Computed values

corundum (alumina), Ca–C defect pair (Ca_Al–C_Al), C1-symmetric defect with net charge 0 by RPBE at r2SCAN's lattice → average distance between the defect C atom and 2 neighboring O atoms 1.277 Å
gaseous hafnium tetrachloride (HfCl4), Cl atom (bonded to Hf; one of 4 alike), molecule in vacuo by r2SCAN+rVV10 → bond length d(Cl-Hf) 2.30 Å